{"formula": "BaCaN", "sg": "P3m1", "xc": "r2SCAN+rVV10", "hyperbolic bandwidth [eV]": 0.50, "avg. Im ε_inter for λ from 800 to 2500 nm": 2.0}
{"formula": "La₆Ni₂Al", "sg": "Immm", "xc": "DFT-r2SCAN", "hyperbolic bandwidth [eV]": 0.00, "avg. Im ε_inter for λ from 800 to 2500 nm": 50}
{"formula": "Sc₄NiGa", "sg": "P2₁/m", "xc": "DFT-r2SCAN", "hyperbolic bandwidth [eV]": 0.00, "avg. Im ε_inter for λ from 800 to 2500 nm": 35}
{"formula": "PaCu₄Si₃", "sg": "P4/mmm", "xc": "DFT-r2SCAN", "hyperbolic bandwidth [eV]": 0.00, "avg. Im ε_inter for λ from 800 to 2500 nm": 27}
{"formula": "Ti₃NbRh₄", "sg": "Pmma", "xc": "DFT-r2SCAN", "hyperbolic bandwidth [eV]": 0.00, "avg. Im ε_inter for λ from 800 to 2500 nm": 48}
{"formula": "NaAuSn", "sg": "Pnma", "xc": "DFT-r2SCAN", "hyperbolic bandwidth [eV]": 0.00, "avg. Im ε_inter for λ from 800 to 2500 nm": 33}
{"formula": "Pd2CuGa8", "sg": "C2/m", "xc": "DFT-r2SCAN", "hyperbolic bandwidth [eV]": 0.00, "avg. Im ε_inter for λ from 800 to 2500 nm": 55}
{"formula": "ordered Mg₀.₇Zn₀.₃", "sg": "C2/m", "xc": "DFT-r2SCAN", "hyperbolic bandwidth [eV]": 0.00, "avg. Im ε_inter for λ from 800 to 2500 nm": 66}
{"formula": "Zr₃Mn₂Ag", "sg": "P4/mmm", "xc": "DFT-r2SCAN", "hyperbolic bandwidth [eV]": 0.00, "avg. Im ε_inter for λ from 800 to 2500 nm": 30}
{"formula": "RhPd4Al5", "sg": "P4/mmm", "xc": "DFT-r2SCAN", "hyperbolic bandwidth [eV]": 0.00, "avg. Im ε_inter for λ from 800 to 2500 nm": 16}
{"formula": "Ir2SnSi2", "sg": "I4/mmm", "xc": "DFT-r2SCAN", "hyperbolic bandwidth [eV]": 0.00, "avg. Im ε_inter for λ from 800 to 2500 nm": 41}
{"formula": "Ba2Au3Ga4Al", "sg": "P-4m2", "xc": "DFT-r2SCAN", "hyperbolic bandwidth [eV]": 0.00, "avg. Im ε_inter for λ from 800 to 2500 nm": 31}
{"formula": "Ir₃Au₂In₈", "sg": "Cmmm", "xc": "DFT-r2SCAN", "hyperbolic bandwidth [eV]": 0.00, "avg. Im ε_inter for λ from 800 to 2500 nm": 37}
{"formula": "SrMg₂Rh", "sg": "Cmcm", "xc": "DFT-r2SCAN", "hyperbolic bandwidth [eV]": 0.00, "avg. Im ε_inter for λ from 800 to 2500 nm": 31}
{"formula": "SrCaAgAu", "sg": "Amm2", "xc": "DFT-r2SCAN", "hyperbolic bandwidth [eV]": 0.00, "avg. Im ε_inter for λ from 800 to 2500 nm": 26}
{"formula": "ZrCu₃Zn₉", "sg": "C2/m", "xc": "DFT-r2SCAN", "hyperbolic bandwidth [eV]": 0.00, "avg. Im ε_inter for λ from 800 to 2500 nm": 48}
{"formula": "In2Ga3", "sg": "R-3m", "xc": "DFT-r2SCAN", "hyperbolic bandwidth [eV]": 0.00, "avg. Im ε_inter for λ from 800 to 2500 nm": 51}
{"formula": "PdAu₂Sn₂", "sg": "C2/c", "xc": "DFT-r2SCAN", "hyperbolic bandwidth [eV]": 0.00, "avg. Im ε_inter for λ from 800 to 2500 nm": 59}
{"formula": "Ba2Mg6Ga3", "sg": "P-62m", "xc": "DFT-r2SCAN", "hyperbolic bandwidth [eV]": 0.00, "avg. Im ε_inter for λ from 800 to 2500 nm": 33}
{"formula": "Hf₆Ni₂N", "sg": "C2/m", "xc": "DFT-r2SCAN", "hyperbolic bandwidth [eV]": 0.00, "avg. Im ε_inter for λ from 800 to 2500 nm": 39}
{"formula": "La₃Cu₄Zn₇", "sg": "C2/m", "xc": "DFT-r2SCAN", "hyperbolic bandwidth [eV]": 0.00, "avg. Im ε_inter for λ from 800 to 2500 nm": 52}
{"formula": "Sr₂PtAuAl₄", "sg": "Amm2", "xc": "DFT-r2SCAN", "hyperbolic bandwidth [eV]": 0.00, "avg. Im ε_inter for λ from 800 to 2500 nm": 26}
{"formula": "SnBi₃", "sg": "R3̄m", "xc": "r2SCAN+rVV10", "hyperbolic bandwidth [eV]": 0.00, "avg. Im ε_inter for λ from 800 to 2500 nm": 73}
{"formula": "La4ZnAl2", "sg": "R-3m", "xc": "DFT-r2SCAN", "hyperbolic bandwidth [eV]": 0.00, "avg. Im ε_inter for λ from 800 to 2500 nm": 37}
{"formula": "In6Ga", "sg": "C2/m", "xc": "DFT-r2SCAN", "hyperbolic bandwidth [eV]": 0.00, "avg. Im ε_inter for λ from 800 to 2500 nm": 42}
{"formula": "La2Mg4PdAu", "sg": "Amm2", "xc": "DFT-r2SCAN", "hyperbolic bandwidth [eV]": 0.00, "avg. Im ε_inter for λ from 800 to 2500 nm": 35}
{"formula": "Ba₂ScO₄", "sg": "I4/mmm", "xc": "DFT-r2SCAN", "hyperbolic bandwidth [eV]": 0.43, "avg. Im ε_inter for λ from 800 to 2500 nm": 5.1}
{"formula": "V2Ni9Sn", "sg": "P4/mmm", "xc": "DFT-r2SCAN", "hyperbolic bandwidth [eV]": 0.00, "avg. Im ε_inter for λ from 800 to 2500 nm": 56}
{"formula": "LiSc₂Mg₅", "sg": "I4/mmm", "xc": "DFT-r2SCAN", "hyperbolic bandwidth [eV]": 0.00, "avg. Im ε_inter for λ from 800 to 2500 nm": 28}
{"formula": "Sc₅Au₃", "sg": "P6₃/mcm", "xc": "DFT-r2SCAN", "hyperbolic bandwidth [eV]": 0.00, "avg. Im ε_inter for λ from 800 to 2500 nm": 39}
{"formula": "SrYRh₂", "sg": "P4/mmm", "xc": "DFT-r2SCAN", "hyperbolic bandwidth [eV]": 0.00, "avg. Im ε_inter for λ from 800 to 2500 nm": 24}
{"formula": "Sr₅Rh₂Zn₅", "sg": "C2/m", "xc": "DFT-r2SCAN", "hyperbolic bandwidth [eV]": 0.00, "avg. Im ε_inter for λ from 800 to 2500 nm": 32}